Calculated properties

Within LAK on r²SCAN geometries, an In atom (bonded to 5 O; to 6 O without the defect; 2.01 Å from the defect) at an O vacancy (charge 0; the missing O was bonded to 3 In; nearest metals In at 1.7 Å, In at 1.9 Å, In at 2.0 Å, Zn at 3.1 Å and Zn at 3.4 Å) in reduced-density amorphous InGaZnO4 (ρ = 4.75 g cm⁻³) (remark: such values missed their lab check, which had only other elements; a learned potential made the glass) is found to have a ¹¹⁵In C_Q of -251 MHz.

An O atom (bonded to 1 Ga and 3 Zn; 2.90 Å from the defect) at an O vacancy (charge 0; the missing O was bonded to 1 In and 3 Zn; nearest metals Zn at 1.5 Å, Zn at 1.7 Å, In at 1.9 Å, Zn at 2.5 Å and Zn at 3.6 Å) in In-Ga-Zn oxide (amorphous, 1:1:4 metal atomic ratio) was studied in r2SCAN meta-GGA (remark: such values missed their lab check; a learned potential made the glass), where its oxygen-17 quadrupolar coupling C_Q equals -2.79 MHz and its ηQ equals 0.20.